{"compound": "one Pt adatom on the Cu(110) surface biaxially compressed by 1.5%", "method": "r2SCAN+rVV10", "remark": "not checked against measurements", "E_d (hopping, easiest direction) [eV]": 0.502, "E_d (hopping, second easiest direction) [eV]": 2.127, "exchange diffusion barrier with a surface atom [eV]": 0.246}
{"compound": "cleavage of fluorine from surface-bound SiF3CH3, with SiF2CH3 and F both staying adsorbed, on Mo5Si3(110) terminated by silicon", "method": "RPBE//rev-vdW-DF2", "apparent activation energy relative to the gas-phase reactant [eV]": 1.37}
{"compound": "4H-SiC", "system": "Re atom occupying a Si lattice site, 4H polytype, charge 0, spin 1/2, on the hexagonal site of Si, about Cs symmetry, nucleus: Re with 4 C at 2.00 to 2.01 Å, part of the defect and with the most spin", "method": "r2SCAN on HSE06 geometries", "remark": "transition-metal guests' couplings missed their lab check; a mean over unlike nuclei or directions; the orbital term is left out, and may be large", "anisotropic ¹⁸⁷Re hyperfine constant b (A∥ = a + 2b) [MHz]": 144}
{"compound": "amorphous Al2O3 film on amorphous InGaZnO4", "system": "N on O's site with added H (charge 0; 0.7 Å into the amorphous InGaZnO4 from the interface; nearest its centre are N at 0.5 Å, H at 0.5 Å and Zn at 2.1 Å) in a stack", "method": "PBEsol on HSE06 geometries", "remark": "atoms' shifts narrowly missed their lab check; one small model of the interface; includes a wider rearrangement of the stack", "O 1s ΔBE due to the defect (initial state, single atom, r = 2.9 Å from the defect centre) [eV]": 0.05, "O 1s ΔBE due to the defect (initial state, single atom, r = 3.0 Å from the defect centre) [eV]": -0.20, "O 1s ΔBE due to the defect (initial state, single atom, r = 3.1 Å from the defect centre) [eV]": 0.11, "Zn 2p ΔBE due to the defect (initial state, single atom, r = 3.1 Å from the defect centre) [eV]": -0.09, "O 1s ΔBE due to the defect (initial state, single atom, r = 3.2 Å from the defect centre) [eV]": 0.01, "Ga 2p ΔBE due to the defect (initial state, single atom, r = 3.4 Å from the defect centre) [eV]": -0.09}
{"compound": "zircon (ZrSiO4)", "system": "Mg atom occupying a Si lattice site", "method": "DD-RSH-CAM", "(+1/+2) defect level above the top of the valence band [eV]": 1.84, "(+1/+2) defect level below the bottom of the conduction band [eV]": 6.16}
{"compound": "a Ge vacancy near the interface of GeO2 on Ge(001)", "system": "8.4 Å into the Ge from interface 2, at a site bonded to 4 Ge", "method": "HSE06 hybrid DFT", "remark": "one site in one model; this method missed its lab check", "isotropic Ge-73 hyperfine coupling constant of the atom with the largest spin density, charge state +1 [MHz]": -139.4}
{"compound": "a regular Si-O bond near the interface of SiO2 on Si0.5Ge0.5(001) strained to Si", "system": "0.8 Å into the amorphous SiO2 from interface 1, total charge 0, reaction: Si-O + H2 → Si-H + H-O", "method": "HSE06 hybrid DFT", "remark": "one path at one site in one model; not checked against measurements", "barrier for the forward reaction [eV]": 3.00, "reverse barrier [eV]": 0.72, "reaction energy, ΔE [eV]": 2.27}
{"compound": "MgO", "system": "Li–H complex (Li_{Mg}–H_{i}), charge -1, spin 1/2, about C3v symmetry, nucleus: O with 6 Mg at 2.07 to 2.14 Å and 1 H at 2.28 Å, 2.28 Å from the atom with the most spin", "method": "r2SCAN on HSE06 geometries", "remark": "this charge is never the stable one", "e²qQ/h for ¹⁷O [MHz]": 0.14, "Voronoi spin population of the atom [electrons]": 0.034}